Relaxed structures from a DFT study of N on C's site at the 90° Shockley partial in C (Fd-3m)

They can include metastable forms and reference structures, such as a clean host or a free molecule. Learned potentials proposed many of the starting structures, and made any amorphous part.

The defect in the dipole's cell (C575N, net moment 1 μB), relaxed in r2SCAN:
576
Lattice="12.3639 -12.4029 0.0097 13.8274 12.4029 -0.0127 0 0 10.0687" pbc="T T T"
C 12.923 -10.569 0.014
C 14.335 -10.036 0.017
C 9.909 -8.526 0.01
C 14.277 -8.491 0.013
C 11.361 -7.994 0.011
C 15.7 -7.958 0.01
C 6.917 -6.47 0.011
C 11.338 -6.441 0.01
C 15.688 -6.431 0.01
C 8.391 -5.932 0.004
C 12.797 -5.925 0.011
C 17.129 -5.924 0.003
C 12.816 -4.38 0.012
C 17.146 -4.404 0.01
C 5.401 -3.851 0.004
C 14.281 -3.872 0.012
C 18.591 -3.914 0.016
C 9.895 -3.845 0.008
C 18.631 -2.379 0.03
C 9.957 -2.289 0.011
C 14.346 -2.33 0.014
C 2.361 -1.815 0.014
C 11.474 -1.79 0.011
C 15.811 -1.832 0.013
C 15.935 -0.284 0.01
C 2.197 -0.247 0.031
C 11.624 -0.244 0.022
C 0.709 0.264 0.014
C 4.98 0.318 0.046
C 13.107 0.26 0.012
C 13.249 1.806 0.011
C 22.37 1.757 0.001
C 4.833 1.894 0.007
C 8.996 1.931 0.02
C 19.249 2.205 0.024
C 14.737 2.314 0.009
C 23.808 2.327 0.001
C 10.429 2.377 0.009
C 19.261 3.8 0.011
C 10.485 3.902 0.006
C 14.814 3.858 0.007
C 20.752 4.34 0.003
C 11.933 4.395 0.005
C 16.3 4.362 0.007
C 11.956 5.926 0.002
C 16.318 5.919 0.003
C 7.638 5.953 -0.003
C 9.081 6.439 0.008
C 13.401 6.439 0
C 17.789 6.438 0.003
C 9.078 7.948 0.018
C 13.385 7.981 -0.003
C 17.768 8.006 -0.002
C 10.505 8.463 -0.007
C 14.823 8.504 -0.003
C 14.759 10.051 -0.004
C 20.074 -1.931 0.097
C 8.774 0.448 0.176
C 20.384 -0.463 0.369
C 7.272 0.459 0.844
C 21.895 -0.446 1.075
C 6.945 1.946 1.14
C 7.66 -3.817 1.235
C 7.672 -2.234 1.205
C 22.117 -1.942 1.249
C 18.07 -0.325 1.239
C 24.745 0.244 1.243
C 8.325 2.477 1.25
C 5.481 4.462 1.232
C 12.594 10.032 1.247
C 10.75 -10.589 1.266
C 12.175 -10.052 1.271
C 12.107 -8.505 1.27
C 16.424 -8.467 1.262
C 9.146 -8.031 1.268
C 13.543 -7.981 1.27
C 9.127 -6.454 1.265
C 13.524 -6.439 1.269
C 17.841 -6.435 1.256
C 19.284 -5.95 1.264
C 6.178 -5.945 1.269
C 10.601 -5.928 1.269
C 14.97 -5.923 1.269
C 6.169 -4.351 1.26
C 10.616 -4.367 1.269
C 14.99 -4.389 1.269
C 19.29 -4.449 1.274
C 20.723 -3.965 1.306
C 12.1 -3.861 1.271
C 16.442 -3.891 1.269
C 20.719 -2.47 1.336
C 16.498 -2.356 1.27
C 3.131 -2.323 1.274
C 12.167 -2.315 1.274
C 17.949 -1.879 1.276
C 4.59 -1.762 1.283
C 13.654 -1.808 1.273
C 9.261 -1.741 1.252
C 13.78 -0.262 1.273
C 4.436 -0.199 1.343
C 9.513 -0.19 1.315
C 15.26 0.241 1.266
C 2.893 0.293 1.303
C 10.97 0.282 1.288
C 19.895 1.686 1.323
C 11.099 1.832 1.273
C 15.434 1.784 1.267
C 2.713 1.856 1.268
C 21.535 2.214 1.263
C 12.563 2.329 1.27
C 16.966 2.273 1.265
C 4.1 2.405 1.26
C 17.027 3.831 1.264
C 21.49 3.811 1.258
C 12.635 3.871 1.265
C 8.345 3.963 1.258
C 18.526 4.329 1.272
C 9.785 4.427 1.263
C 14.102 4.379 1.264
C 9.8 5.937 1.266
C 14.126 5.924 1.261
C 18.532 5.917 1.263
C 11.238 6.44 1.261
C 15.586 6.439 1.26
C 11.227 7.965 1.257
C 15.567 7.992 1.258
C 12.651 8.491 1.254
C 17.022 8.525 1.258
C 14.005 10.566 1.252
C 13.858 12.137 1.252
C 19.536 0.151 1.438
C 7.369 -0.158 2.318
C 22.497 0.196 2.429
C 6.204 2.473 2.436
C 12.926 -10.568 2.529
C 14.337 -10.034 2.534
C 9.905 -8.53 2.525
C 14.276 -8.493 2.529
C 11.359 -7.997 2.527
C 15.7 -7.966 2.526
C 6.917 -6.47 2.527
C 11.337 -6.443 2.527
C 15.686 -6.44 2.526
C 8.39 -5.928 2.521
C 12.797 -5.926 2.528
C 17.123 -5.935 2.52
C 12.817 -4.381 2.529
C 17.137 -4.425 2.526
C 8.394 -4.342 2.512
C 18.575 -3.959 2.528
C 14.283 -3.872 2.528
C 5.433 -3.822 2.523
C 9.889 -3.838 2.528
C 18.594 -2.475 2.539
C 22.828 -2.405 2.517
C 9.941 -2.279 2.534
C 14.35 -2.331 2.529
C 5.391 -2.221 2.515
C 2.354 -1.818 2.527
C 11.467 -1.787 2.538
C 15.814 -1.833 2.527
C 7.019 -1.699 2.452
C 15.935 -0.285 2.518
C 24.042 -0.295 2.473
C 2.191 -0.246 2.537
C 17.396 0.187 2.488
C 0.714 0.264 2.519
C 13.109 0.261 2.542
C 17.653 1.734 2.542
C 13.251 1.806 2.531
C 22.338 1.757 2.495
C 4.808 1.944 2.526
C 8.964 1.88 2.519
C 14.742 2.313 2.527
C 23.798 2.318 2.506
C 10.414 2.354 2.527
C 19.261 3.806 2.548
C 10.477 3.891 2.522
C 14.816 3.858 2.524
C 6.201 3.969 2.473
C 20.754 4.341 2.523
C 11.929 4.389 2.522
C 16.303 4.361 2.523
C 7.631 4.458 2.509
C 11.953 5.922 2.519
C 16.322 5.922 2.519
C 7.638 5.958 2.519
C 9.082 6.438 2.527
C 13.4 6.437 2.518
C 17.796 6.444 2.519
C 9.08 7.942 2.538
C 13.384 7.979 2.514
C 17.779 8.023 2.515
C 10.502 8.468 2.518
C 14.821 8.502 2.514
C 14.756 10.049 2.511
C 11.853 10.545 2.5
C 19.978 -1.947 2.632
C 11.616 -0.243 2.554
C 8.82 0.318 2.556
C 19.247 2.224 2.575
C 5.029 0.446 2.698
C 19.653 -0.464 2.917
C 6.52 0.454 3.377
C 18.147 -0.449 3.622
C 21.956 -0.32 3.719
C 24.737 0.244 3.746
C 6.848 1.935 3.672
C 10.741 -10.591 3.778
C 12.171 -10.054 3.785
C 12.105 -8.507 3.786
C 16.423 -8.462 3.789
C 9.157 -8.013 3.785
C 13.542 -7.983 3.787
C 9.135 -6.446 3.781
C 13.523 -6.441 3.787
C 17.843 -6.435 3.776
C 6.178 -5.945 3.785
C 10.604 -5.924 3.785
C 14.968 -5.926 3.786
C 19.285 -5.945 3.788
C 6.169 -4.354 3.78
C 10.619 -4.366 3.785
C 14.989 -4.395 3.787
C 19.293 -4.443 3.796
C 20.729 -3.959 3.81
C 12.104 -3.86 3.787
C 16.436 -3.901 3.786
C 7.656 -3.818 3.771
C 20.721 -2.455 3.836
C 16.491 -2.376 3.787
C 3.121 -2.332 3.78
C 12.173 -2.315 3.79
C 7.665 -2.231 3.753
C 17.926 -1.929 3.774
C 22.097 -1.896 3.766
C 4.558 -1.764 3.779
C 13.664 -1.807 3.789
C 9.222 -1.741 3.812
C 13.799 -0.262 3.793
C 4.287 -0.192 3.84
C 15.287 0.242 3.783
C 2.842 0.287 3.805
C 10.92 0.289 3.824
C 20.129 1.718 3.844
C 11.09 1.832 3.792
C 15.44 1.787 3.788
C 2.708 1.86 3.786
C 12.562 2.327 3.787
C 16.96 2.282 3.786
C 21.584 2.287 3.784
C 4.1 2.421 3.787
C 8.29 2.396 3.761
C 17.026 3.837 3.784
C 21.524 3.843 3.778
C 8.328 3.926 3.768
C 12.635 3.871 3.782
C 18.523 4.342 3.791
C 9.775 4.408 3.778
C 14.103 4.377 3.781
C 5.484 4.458 3.753
C 9.795 5.926 3.781
C 14.126 5.922 3.778
C 18.531 5.921 3.781
C 11.237 6.432 3.776
C 15.586 6.436 3.777
C 11.227 7.958 3.771
C 15.566 7.989 3.773
C 12.651 8.49 3.77
C 17.017 8.52 3.772
C 12.595 10.034 3.763
C 14.008 10.566 3.766
C 13.861 12.136 3.756
C 9.367 -0.194 3.861
C 20.506 0.171 3.954
C 6.427 -0.177 4.831
C 12.923 -10.569 5.048
C 9.91 -8.526 5.045
C 14.277 -8.491 5.047
C 11.361 -7.993 5.046
C 15.7 -7.958 5.045
C 6.919 -6.468 5.045
C 11.338 -6.441 5.045
C 15.689 -6.431 5.044
C 8.393 -5.93 5.038
C 12.798 -5.924 5.046
C 17.13 -5.924 5.039
C 8.399 -4.351 5.029
C 12.819 -4.379 5.046
C 17.148 -4.404 5.045
C 5.401 -3.851 5.038
C 14.286 -3.87 5.046
C 9.895 -3.844 5.042
C 22.833 -2.423 5.022
C 5.342 -2.294 5.028
C 9.958 -2.289 5.045
C 14.356 -2.327 5.047
C 2.361 -1.815 5.048
C 11.476 -1.79 5.046
C 15.83 -1.83 5.042
C 6.796 -1.725 4.963
C 15.997 -0.289 5.018
C 24.092 -0.289 5.005
C 17.55 0.194 4.994
C 22.647 0.188 4.964
C 0.709 0.264 5.047
C 13.115 0.26 5.046
C 17.697 1.735 5.022
C 13.253 1.805 5.046
C 22.371 1.758 5.033
C 4.833 1.894 5.042
C 14.744 2.312 5.043
C 23.808 2.327 5.034
C 10.429 2.378 5.044
C 6.206 2.453 4.969
C 19.267 3.808 5.047
C 10.485 3.902 5.04
C 14.817 3.856 5.041
C 6.197 3.959 5.003
C 20.756 4.345 5.038
C 7.63 4.448 5.025
C 11.933 4.395 5.039
C 16.303 4.358 5.042
C 11.956 5.926 5.036
C 16.32 5.917 5.038
C 7.638 5.952 5.033
C 9.082 6.434 5.04
C 13.402 6.439 5.035
C 17.789 6.438 5.038
C 9.08 7.939 5.048
C 13.385 7.981 5.031
C 17.768 8.006 5.033
C 10.506 8.46 5.025
C 14.823 8.504 5.031
C 14.759 10.051 5.03
C 11.861 10.541 5.016
C 14.335 -10.036 5.051
C 18.595 -3.919 5.055
C 18.636 -2.391 5.063
C 20.082 -1.94 5.128
C 2.196 -0.247 5.065
C 11.627 -0.244 5.057
C 4.98 0.317 5.081
C 8.996 1.931 5.054
C 19.261 2.224 5.063
C 8.773 0.448 5.211
C 20.409 -0.457 5.377
C 7.272 0.459 5.878
C 21.91 -0.451 6.103
C 7.673 -2.234 6.239
C 6.945 1.946 6.175
C 10.75 -10.588 6.3
C 12.175 -10.051 6.305
C 12.107 -8.505 6.304
C 16.425 -8.466 6.297
C 9.147 -8.029 6.303
C 13.544 -7.98 6.305
C 9.128 -6.453 6.3
C 13.525 -6.438 6.304
C 17.842 -6.432 6.292
C 6.179 -5.944 6.304
C 10.602 -5.927 6.303
C 14.972 -5.921 6.303
C 19.283 -5.947 6.303
C 6.169 -4.351 6.294
C 10.617 -4.366 6.303
C 14.994 -4.386 6.304
C 19.292 -4.443 6.314
C 20.73 -3.977 6.331
C 12.102 -3.86 6.305
C 16.448 -3.885 6.304
C 7.661 -3.816 6.269
C 3.131 -2.323 6.309
C 12.17 -2.314 6.307
C 16.511 -2.348 6.305
C 17.968 -1.865 6.315
C 22.127 -1.947 6.279
C 4.59 -1.762 6.317
C 13.662 -1.807 6.304
C 9.261 -1.741 6.286
C 13.798 -0.263 6.3
C 18.124 -0.321 6.312
C 9.514 -0.19 6.349
C 15.299 0.242 6.288
C 24.745 0.244 6.275
C 2.892 0.293 6.338
C 10.971 0.282 6.322
C 11.1 1.832 6.306
C 15.449 1.782 6.298
C 2.712 1.856 6.303
C 21.539 2.215 6.298
C 12.564 2.329 6.304
C 16.98 2.265 6.302
C 4.1 2.406 6.294
C 8.325 2.477 6.285
C 17.033 3.827 6.301
C 21.494 3.813 6.293
C 12.636 3.871 6.299
C 8.345 3.963 6.294
C 18.529 4.331 6.308
C 9.785 4.426 6.297
C 14.103 4.378 6.298
C 5.481 4.463 6.267
C 9.801 5.937 6.3
C 14.126 5.923 6.295
C 18.533 5.918 6.299
C 11.238 6.44 6.295
C 15.587 6.438 6.294
C 11.227 7.965 6.291
C 15.567 7.992 6.292
C 12.652 8.491 6.288
C 17.021 8.525 6.292
C 12.595 10.032 6.28
C 14.005 10.566 6.285
C 13.857 12.137 6.284
C 20.737 -2.496 6.354
C 4.436 -0.199 6.378
C 19.915 1.693 6.354
C 19.599 0.154 6.455
C 7.369 -0.158 7.352
C 8.394 -4.342 7.547
C 5.391 -2.221 7.55
C 7.019 -1.699 7.486
C 24.047 -0.294 7.509
C 22.514 0.196 7.469
C 22.343 1.756 7.53
C 23.8 2.319 7.541
C 6.205 2.473 7.471
C 6.202 3.97 7.508
C 7.631 4.459 7.544
C 13.384 7.979 7.548
C 17.779 8.023 7.549
C 14.821 8.502 7.548
C 14.755 10.049 7.545
C 11.856 10.545 7.535
C 12.926 -10.568 7.564
C 14.337 -10.033 7.568
C 9.906 -8.53 7.56
C 14.277 -8.491 7.563
C 11.36 -7.996 7.561
C 15.701 -7.964 7.56
C 6.917 -6.47 7.561
C 11.338 -6.443 7.561
C 15.689 -6.435 7.561
C 8.39 -5.928 7.555
C 12.798 -5.925 7.562
C 17.127 -5.928 7.556
C 12.818 -4.38 7.563
C 17.142 -4.412 7.563
C 14.285 -3.87 7.562
C 18.58 -3.929 7.574
C 5.433 -3.822 7.558
C 9.889 -3.838 7.562
C 18.612 -2.418 7.582
C 22.833 -2.406 7.552
C 9.941 -2.279 7.567
C 14.353 -2.329 7.562
C 20.035 -1.948 7.632
C 2.353 -1.818 7.561
C 11.469 -1.786 7.57
C 15.82 -1.829 7.561
C 15.945 -0.282 7.555
C 2.19 -0.246 7.571
C 11.619 -0.243 7.584
C 17.421 0.183 7.581
C 0.713 0.264 7.553
C 8.821 0.318 7.59
C 13.114 0.261 7.57
C 17.666 1.729 7.593
C 13.254 1.806 7.562
C 4.808 1.944 7.561
C 8.964 1.88 7.553
C 19.254 2.217 7.612
C 14.745 2.311 7.558
C 10.414 2.354 7.561
C 19.263 3.804 7.583
C 10.477 3.892 7.557
C 14.817 3.857 7.556
C 20.755 4.34 7.558
C 11.929 4.389 7.556
C 16.304 4.361 7.557
C 11.953 5.923 7.553
C 16.322 5.922 7.553
C 7.639 5.96 7.555
C 9.083 6.438 7.563
C 13.4 6.437 7.552
C 17.796 6.445 7.554
C 9.083 7.942 7.572
C 10.504 8.467 7.553
C 19.993 -0.49 7.735
C 5.029 0.446 7.732
C 6.52 0.455 8.411
C 6.848 1.935 8.706
C 10.742 -10.591 8.814
C 12.172 -10.054 8.82
C 12.105 -8.507 8.821
C 16.423 -8.461 8.823
C 9.156 -8.015 8.82
C 13.542 -7.982 8.822
C 9.134 -6.448 8.816
C 13.523 -6.44 8.821
C 17.844 -6.432 8.81
C 6.177 -5.946 8.82
C 10.604 -5.924 8.819
C 14.969 -5.924 8.82
C 19.285 -5.94 8.821
C 6.169 -4.355 8.814
C 10.619 -4.367 8.819
C 14.988 -4.392 8.822
C 19.294 -4.433 8.831
C 20.731 -3.953 8.846
C 12.103 -3.861 8.821
C 16.437 -3.894 8.822
C 7.656 -3.818 8.805
C 16.487 -2.37 8.826
C 3.121 -2.332 8.814
C 12.172 -2.315 8.823
C 7.665 -2.231 8.787
C 17.921 -1.875 8.832
C 22.107 -1.894 8.808
C 4.558 -1.763 8.813
C 13.66 -1.807 8.821
C 9.223 -1.741 8.846
N 17.981 -0.412 8.814
C 13.791 -0.261 8.823
C 21.977 -0.316 8.773
C 15.27 0.244 8.818
C 24.739 0.245 8.784
C 2.842 0.287 8.84
C 11.09 1.832 8.825
C 15.432 1.788 8.82
C 2.708 1.86 8.82
C 12.562 2.327 8.819
C 16.953 2.286 8.822
C 21.582 2.281 8.819
C 4.1 2.421 8.821
C 8.29 2.396 8.794
C 17.023 3.838 8.819
C 21.522 3.839 8.813
C 8.328 3.926 8.802
C 12.635 3.871 8.816
C 18.522 4.34 8.825
C 9.775 4.409 8.814
C 14.102 4.377 8.814
C 5.484 4.46 8.787
C 9.795 5.928 8.817
C 14.125 5.922 8.811
C 18.531 5.921 8.815
C 11.237 6.433 8.811
C 15.586 6.436 8.811
C 11.227 7.959 8.807
C 15.565 7.989 8.807
C 12.651 8.49 8.805
C 17.017 8.52 8.807
C 12.596 10.035 8.799
C 14.008 10.566 8.801
C 13.862 12.137 8.792
C 20.731 -2.45 8.871
C 4.287 -0.192 8.875
C 9.367 -0.194 8.895
C 10.921 0.289 8.856
C 20.122 1.702 8.87
C 20.5 0.161 8.961
C 6.428 -0.177 9.865
C 6.796 -1.725 9.998
C 24.094 -0.289 10.046
C 17.428 0.179 10.04
C 22.648 0.191 10.013
C 6.206 2.453 10.003
C 6.197 3.959 10.036
C 8.398 -4.352 10.063
C 22.832 -2.421 10.062
C 5.342 -2.294 10.063
C 17.666 1.728 10.055
C 7.63 4.448 10.058
C 11.86 10.542 10.055
